First-principles data

## wurtz-kesterite Li₂ZnGeSe₄, substitutional Pb impurity at the Li site (PbLi) (site 1 of 2), substitution level 1/8
DFT-HSE06 results
remark: doubtful: it includes the strain energy of another functional's geometry
substitution energy E_sub: 3.00 eV

## hexagonal Pd₂Ag₇ in No. 189, substitutional Cd impurity at the Ag site (CdAg) (13-fold site), substitution level 1/21
r2SCAN+rVV10 results
D(E) averaged from about 0.4 eV below to about 0.4 eV above EF: 0.294 states/eV per atom

## orthorhombic ordered Ag₇Sn₀.₅Ge₀.₅ in No. 38, neutral O at an interstitial site (Oᵢ), 32-atom host supercell
DFT-PBEsol results
D(E) averaged from about 0.4 eV below to about 0.4 eV above EF: 0.294 states/eV per atom

## double perovskite Sr₂FeMoO₆ in No. 87, (100) surface plane, 11.0 Å thick film
DFT (LDA) results
remark: doubtful: it includes the strain energy of another functional's geometry
surface formation energy: 1.44 J/m^2

## orthorhombic La₃GeS₂ in No. 71
DFT (LDA) results
remark: doubtful: it includes the strain energy of another functional's geometry
ΔEf: -1.82 eV per atom

## GaSe, two-dimensional structure
DFT-HSE06 results
theoretical largest energy gap near the Fermi level: 2.740 eV
theoretical electronic gap between occupied and empty levels: 2.740 eV

## cubic ZrAu₂Ga in No. 225
r2SCAN+D3(BJ)+SOC results
D(E) averaged from about 0.4 eV below to about 0.4 eV above EF: 0.322 states/eV per atom

## cubic ZrS₂ in No. 227, (001) surface plane, 7.7 Å thick film
DFT-HSE06 results
electron affinity χ: 4.91 eV

## hexagonal ScAl₂ in No. 194
r2SCAN+rVV10 results
volume per atom: 17.9 Å3/atom

## MnGeO3 in C2/c, (001) surface, 5.2 Å film
DFT-PBEsol results
remark: not the ground state
magnetic moment: 1.00 μB/atom

## Cu, substitutional Bi impurity (BiCu), substitution level 1/27
PET-OMat-S (machine-learned potential) results
substitution energy E_sub: 1.59 eV

## tetragonal V₂Cr₃ in No. 139, substitutional Ta impurity at the vanadium site (Ta_{V}), substitution level 1/10
DFT-HSE06 results
D(E) averaged from about 0.4 eV below to about 0.4 eV above EF: 0.562 states/eV per atom

## KNaS in Pnma
r2SCAN+rVV10 results
theoretical largest energy gap near the Fermi level: 3.239 eV
theoretical electronic gap between occupied and empty levels: 3.239 eV

## tetragonal W₂MoGe₃Si₃ in No. 107
DFT-r2SCAN results
volume per atom: 14.2 Å3/atom

## orthorhombic TiNb₆Ga in No. 38
DFT-PBEsol results
D(E) averaged from about 0.4 eV below to about 0.4 eV above EF: 1.010 states/eV per atom

## Ag5Al2 in I4/mmm, (110) surface, 8.7 Å film
HSEsol results
remark: doubtful
work function Φ: 4.36 eV

## Sb2Te5 in C2/m, sheet, 2 layers
rVV10 results
electron affinity χ: 4.52 eV

## triclinic Ag₉AuSn₄ in No. 2, dopants close together
MACE-MPA-0 (machine-learned potential) results
pair interaction energy E_int (negative values indicate attraction): 0.034 eV

## monoclinic Sn₃Ge₈Si₃ in No. 8, substitutional Ga impurity at the Ge site (GaGe) (site 5 of 8), substitution level 1/16
DFT (LDA) results
D(E) averaged from about 0.4 eV below to about 0.4 eV above EF: 0.134 states/eV per atom

## tetragonal La₂Ni₂Ag in No. 127, (101) surface plane, 11.8 Å thick film
DFT-HSE06 results
theoretical band gap: 0.00 eV

## MgCd2S2Se in Imm2, (100) surface, 4.1 Å film
DFT (LDA) results
E_vac − E_VBM: 6.26 eV

## L21 YAg₂In, (110) surface plane, 9.7 Å thick film
DFT-PBEsol results
surface formation energy: 1.20 J/m^2

## orthorhombic PtNi₃ in No. 65, neutral H at an interstitial site (Hᵢ), 32-atom cell, Ni-rich growth conditions
PET-OMat-S (machine-learned potential) results
energy of formation: 0.35 eV

## monoclinic Bi₂InS₄I in No. 12, (010) surface plane, 5.9 Å thick film
DFT-PBEsol results
theoretical Eg^dir: 1.252 eV

## hexagonal ordered Si₀.₅Ge₀.₅ in No. 186
PBEsol0 results
theoretical largest energy gap near the Fermi level: 1.508 eV
theoretical electronic gap between occupied and empty levels: 1.508 eV
measured: Si0.5Ge0.5 (alloy, amorphous): optical gap 1.43 eV (film, hydrogenated a-Si,Ge:H, about 50 at.% Ge, magnetron sputtered, Tauc plot)

## cubic IrSn₂ in No. 225, substitutional Mn impurity at the Sn site (MnSn), substitution level 1/16
PBEsol+DMFT results
largest long-lived d-shell local moment in the paramagnetic state: 3.824 μ_B
highest instantaneous on-site magnetic moment of the d electrons: 3.937 μ_B

## tetragonal Nb₂Te in No. 129, two-dimensional structure, 2 monolayers
DFT (LDA) results
D(E) averaged from about 0.2 eV below to about 0.2 eV above EF: 0.731 states/eV per atom

## tetragonal RuAl₂ in No. 139, substitutional Cd impurity at the Al site (CdAl), substitution level 1/32
DFT-PBEsol results
substitution energy E_sub: 1.94 eV

## tetragonal LaRh₂P₂ in No. 139, (100) surface plane, 8.3 Å thick film
r2SCAN+SOC results
remark: doubtful: it includes the strain energy of another functional's geometry
surface formation energy: 1.42 J/m^2

## orthorhombic Ti₂GaGe₃ in No. 38, (110) surface plane, 7.7 Å thick film
DFT-PBEsol results
work function Φ: 4.31 eV

## α-MoB₂, substitutional Nb impurity at the Mo site (NbMo), dopant: Nb, 25%
revTPSS results
D(E) averaged from about 0.4 eV below to about 0.4 eV above EF: 0.446 states/eV per atom

## monoclinic InSeF in No. 12
BEEF-vdW results
remark: doubtful
hole eff. mass (directional harmonic avg.): 0.771 m_0